Calculated properties

compound & symmetry & case & theory & result \\
\hline
scandium tungsten carbide (Sc₅W₂C₇) & C2/m & - & r2SCAN+rVV10 & formation energy -0.55 eV/atom \\
strontium rhodium oxide (Sr₃Rh₂O₇) & Ccce & neutral O vacancy (V_O) & DFT-r2SCAN & M_tot(with vacancy) − M_tot(pristine) -2.02 μB \\